Computed values

LaGa6 (space group Cmcm) / DFT (r2SCAN) / calculated band gap 0.00 eV
ordered WSe1.5S0.5 (space group P6_3/mmc) / DFT (r2SCAN) / density 8.34 g/cm³ / energy above competing phases 1 meV/atom / cohesive energy 5.10 eV/atom
α-AgSO4 (space group C2/c) / DFT (r2SCAN) / net moment 0.00 μB per atom
TaInN2 (space group P6_3/mmc) / hybrid DFT (HSE06) / calculated band gap 0.33 eV
NiLiGe (space group P6_3/mmc), (0001) slab / the study of a molecule's splitting in DFT (r²SCAN, on a path from the gas that only a learned potential relaxed) (remark: on (0001)) / barrier to splitting gaseous H2S in r2SCAN 0.00 eV
ScGeTe (space group P4/nmm) / r²SCAN+rVV10 / energy of formation -0.90 eV per atom
ordered MgTe0.2Se0.6S0.2 (space group P1), (102) slab / DFT (r2SCAN) / surface energy 0.52 J/m²
Sn5In2Ni2Nd3 (space group Cmmm), (100) slab, no spin / DFT (r2SCAN) / work function 3.94 eV